DFT results

SCAN gives BiSb₃Se₄Te₂ (Pm, #6) (remark: doubtful: it includes the strain energy of another functional's geometry) a formation energy of -0.18 eV per atom.
r2SCAN gives yttrium orthoniobate (001) (P2/c, #13) (5.3 Å slab) an ionization potential of 7.55 eV.
PBE predicts that a neutral In-on-Al antisite defect (In(Al)) in In₂AlAs₃ (Cm, #8) (supercell of 30 atoms) has a mean outward shift of the defect site's first shell of neighbours of 0.151 Å and a largest shift of a host atom of 0.157 Å.
PBEsol gives a Cl atom occupying a Te lattice site (Cl(Te)) in ordered PbS₀.₅Te₀.₅ (R-3m, #166) (substitution level 1/7) a lattice constant a of 4.333 Å, a lattice constant c of 21.52 Å, a mean distance from the doped site to its 6 nearest neighbours of 3.199 Å and a change in volume per atom of -0.542 %.
PBE+D3(BJ) predicts that a neutral Sb-on-Te antisite defect (Sb(Te)) (6-fold site) in rhombohedral diantimony tritelluride (R-3m, #166) (in-plane strain: +2% biaxial, plane: (0001), cell size: 35 atoms, μ_Te at the Te-rich limit) has a formation energy of 1.10 eV.
PBE predicts that SnGe₃Si₈ (P1, #1) (remark: doubtful: it includes the strain energy of another functional's geometry) has an energy of mixing from GeSi2 and SnSi2 in the C2/m structure of 9.007 meV/atom.
PBE0@PBE gives indium monoiodide (100) (Cmcm, #63) (4.7 Å slab) a theoretical band gap of 3.36 eV.
PBE predicts that a K atom occupying a Ba lattice site (K(Ba)) in BaMg₂Bi₂ (P-3m1, #164) (substitution level 1/6) (remark: doubtful) has a substitution energy of 1.55 eV.
LDA gives a two-dimensional crystal of HfSTe (P3m1, #156) (2 monolayers) a density of states within about 0.2 eV of the Fermi level of 0.245 states/eV per atom.
r2SCAN gives the neutral Be vacancy (V(Be)) (site 2 of 2) in Be₃ZnO₄ (I-42m, #121) (+0.5% biaxial strain in the (001) plane, 40-atom supercell) a net spin moment of the cell of 2 μB and a largest spin moment on one atom of 0.263 μB.
PET-MAD-S 1.6 (machine-learned potential) predicts that zirconium silicon telluride (P4/nmm, #129) (remark: doubtful: it relaxed to a cell whose proportions differ from the given one's by over 8%) has a formation energy of -0.90 eV per atom.
PBE+D3(BJ) predicts that VW₂NbS₈ (Pmm2, #25) has a formation energy of -1.01 eV per atom.
PBE predicts that RuIr (11-20) (P-6m2, #187) (4.1 Å slab) has a density of states within about 0.2 eV of the Fermi level of 1.678 states/eV per atom.
optB88-vdW predicts that the (100) surface of NiSi (Pmmn) (8.8 Å film) has a work function of 4.86 eV. Experiment gives NiSi (Pnma) a work function of 4.84 eV (approximate value).
LDA predicts that a Sb atom occupying a Mg lattice site (Sb(Mg)) in Mg₂ZnO₃ (P-3m1, #164) (biaxial ε_∥ = +1.2% in (0001) ({111} in cubic indices), 1/8 substitution) has a substitution energy of 8.02 eV.
LDA gives tetragonal zirconium(IV) oxide (100) (8.9 Å slab) an electron affinity of 2.30 eV. As measured, ZrO2 (phase not stated) has an electron affinity of 2.07 eV.
PBE gives ordered Hf₀.₅Ti₀.₅O₂ (001) (P2/c, #13) (10.2 Å slab) an electron affinity of 3.95 eV.
LAK gives a neutral Ge vacancy (next to 2 Ge and 2 Si) in GeSi2 (P-1) (24-atom cell) (remark: doubtful) a net spin moment of the cell of 0.107 μB and a largest spin moment on one atom of 0.026 μB.
PBE+D3(BJ) predicts that a P atom occupying a S lattice site (P(S)) (3-fold site) in a sheet of bismuth sulphide (16.7% P substitution) (remark: doubtful) has a work function of 6.23 eV.
r2SCAN gives PbFCl-type BaFI a theoretical band gap of 4.35 eV.
r2SCAN+D3(BJ) gives fcc copper (001) (3.6 Å slab) a density of states within about 0.2 eV of the Fermi level of 0.321 states/eV per atom.
PBEsol predicts that a Sb atom occupying a Si lattice site (Sb(Si)) (site 3 of 3) in ordered Sn₀.₂₅Ge₀.₁₂₅Si₀.₆₂₅ (Cmm2, #35) (substitution level 1/20) has a substitution energy of 0.61 eV.
PBE predicts that ordered Ta₀.₅Nb₀.₅N (010) (Imm2, #44) (5.7 Å slab) has a work function of 4.80 eV.
LAK gives ordered In₀.₅Ga₀.₅As (100) (Pmn2₁, #31) (8.3 Å slab) (remark: doubtful: it includes the strain energy of another functional's geometry) a surface energy of 0.59 J/m².